[DFT (r2SCAN)] orthorhombic IrSi (space group Pnma), vacancy-assisted magnesium migration, substitutional on the Si site, paired with a Si vacancy, b < a < c setting (remark: this method missed its lab check; an upper bound): activation energy of diffusion at a fixed vacancy concentration = 0.97 eV
[PBEsol on r2SCAN geometries] HfB2 (space group P6/mmm), Re migration by the vacancy mechanism, on Hf's site, paired with a vacancy of Hf (remark: the same calculation in r2SCAN missed its lab check; may not be converged with the cell's size): activation energy of diffusion at a fixed vacancy concentration = 5.53 eV
[PBEsol on r2SCAN geometries] orthorhombic RhSi (space group Pnma), vacancy-assisted indium migration, substitutional on the Si site, paired with a Si vacancy, b < a < c setting (remark: the same calculation in r2SCAN missed its lab check): activation energy of diffusion at a fixed vacancy concentration = 0.95 eV
[optB86b-vdW on r2SCAN geometries] hexagonal Ti2AlN (space group P63/mmc), vacancy-assisted yttrium migration, substitutional on the Al site, paired with V_Al (remark: the same calculation in r2SCAN missed its lab check; an upper bound): activation energy of diffusion at a fixed vacancy concentration = 0.38 eV
[PBEsol on r2SCAN geometries] trigonal W2C (space group P-31m), vacancy-assisted osmium migration, substitutional on the W site, paired with V_W (remark: the same calculation in r2SCAN missed its lab check): activation energy of diffusion at a fixed vacancy concentration = 2.52 eV
[optB86b-vdW on r2SCAN geometries] trigonal V2N (space group P-31m), vacancy-assisted calcium migration, on the V sublattice, in a pair with one V vacancy (remark: the same calculation in r2SCAN missed its lab check): activation energy of diffusion at a fixed vacancy concentration = 2.11 eV
[optB86b-vdW on r2SCAN geometries] trigonal Ni2Al3 (space group P-3m1), vacancy-assisted cobalt migration, substitutional on the Al site, paired with V_Al (remark: the same calculation in r2SCAN missed its lab check; an upper bound): activation energy of diffusion at a fixed vacancy concentration = 0.66 eV
[PBEsol on r2SCAN geometries] tetragonal Nb4N3 (space group I4/mmm), vacancy-assisted lanthanum migration, substitutional on the Nb site, paired with V_Nb (remark: the same calculation in r2SCAN missed its lab check): activation energy of diffusion at a fixed vacancy concentration = 3.18 eV
[DFT (r2SCAN)] hexagonal WC (space group P-6m2), vacancy-assisted tantalum migration, substitutional on the W site, paired with V_W (remark: this method missed its lab check): activation energy of diffusion at a fixed vacancy concentration = 3.68 eV
[DFT (r2SCAN)] hexagonal MoC (space group P-6m2), vacancy-assisted bismuth migration, substitutional on the Mo site, paired with V_Mo (remark: this method missed its lab check): activation energy of diffusion at a fixed vacancy concentration = 2.23 eV
[optB86b-vdW on r2SCAN geometries] HfN (space group Fm-3m), Sb migration by the vacancy mechanism, on N's site, paired with a vacancy of N (remark: the same calculation in r2SCAN missed its lab check): activation energy of diffusion at a fixed vacancy concentration = 2.88 eV
[DFT (r2SCAN)] NiSi2 (space group Fm-3m), Cd migration by the vacancy mechanism, on Si's site, paired with a vacancy of Si (remark: this method missed its lab check; an upper bound): activation energy of diffusion at a fixed vacancy concentration = 1.38 eV
[optB86b-vdW on r2SCAN geometries] cubic RhAl (space group Pm-3m), vacancy-assisted palladium migration, substitutional on the Rh site, paired with V_Rh (remark: the same calculation in r2SCAN missed its lab check; an upper bound): activation energy of diffusion at a fixed vacancy concentration = 3.17 eV
[PBEsol on r2SCAN geometries] cubic ZrC (space group Fm-3m), vacancy-assisted manganese migration, substitutional on the C site, paired with V_C (remark: the same calculation in r2SCAN missed its lab check; a lower path may be missing): activation energy of diffusion at a fixed vacancy concentration = 1.50 eV
[DFT (r2SCAN)] tetragonal TiAl3 (space group I4/mmm), vacancy-assisted osmium migration, starting from Os_Al + V_Al, lowest-energy pair with Os moved to the Ti site (remark: this method missed its lab check): activation energy of diffusion at a fixed vacancy concentration = 1.07 eV
[RPBE on r2SCAN geometries] cubic Ni3Si (space group Pm-3m), vacancy-assisted gallium migration, substitutional on the Ni site, paired with V_Ni (remark: the same calculation in r2SCAN missed its lab check; an upper bound): activation energy of diffusion at a fixed vacancy concentration = 0.68 eV
[PBEsol on r2SCAN geometries] cubic ScAl (space group Pm-3m), vacancy-assisted lanthanum migration, substitutional on the Sc site, paired with V_Sc (remark: the same calculation in r2SCAN missed its lab check; the whole cell distorts, so it may depend on the cell's size; may not be converged with the cell's size; an upper bound): activation energy of diffusion at a fixed vacancy concentration = 1.63 eV
[RPBE on r2SCAN geometries] cubic RuSi (space group Pm-3m), vacancy-assisted lithium migration, substitutional on the Ru site, paired with V_Ru (remark: the same calculation in r2SCAN missed its lab check; an upper bound; sensitive to the numerical settings): activation energy of diffusion at a fixed vacancy concentration = 3.33 eV
[PBEsol on r2SCAN geometries] cubic RuAl (space group Pm-3m), vacancy-assisted tungsten migration, starting from W_Ru + V_Ru, lowest-energy pair with W moved to the Al site (remark: the same calculation in r2SCAN missed its lab check; an upper bound): activation energy of diffusion at a fixed vacancy concentration = 2.03 eV
[PBEsol on r2SCAN geometries] orthorhombic MoN (space group Pnma), vacancy-assisted iron migration, Mo-site substitution plus Mo vacancy, b < c < a cell convention (remark: the same calculation in r2SCAN missed its lab check; the perfect host can distort, which makes this less sure): activation energy of diffusion at a fixed vacancy concentration = 2.44 eV
[DFT (r2SCAN)] cubic OsAl (space group Pm-3m), vacancy-assisted iridium migration, substitutional on the Al site, paired with V_Al (remark: this method missed its lab check; an upper bound): activation energy of diffusion at a fixed vacancy concentration = 3.74 eV
[optB86b-vdW on r2SCAN geometries] orthorhombic TiSi2 (space group Cmcm), vacancy-assisted nickel migration, substituting for Si, with an Si vacancy partner, cell setting a < c < b (remark: the same calculation in r2SCAN missed its lab check): activation energy of diffusion at a fixed vacancy concentration = 1.46 eV
[RPBE on r2SCAN geometries] hexagonal Pd2Si (space group P-62m), vacancy-assisted tantalum migration, substitutional on the Pd site, paired with V_Pd (remark: the same calculation in r2SCAN missed its lab check): activation energy of diffusion at a fixed vacancy concentration = 1.36 eV
[PBEsol on r2SCAN geometries] cubic NbC (space group Fm-3m), vacancy-assisted silver migration, substitutional on the C site, paired with V_C (remark: the same calculation in r2SCAN missed its lab check; the ideal crystal is unstable in this method): activation energy of diffusion at a fixed vacancy concentration = 3.09 eV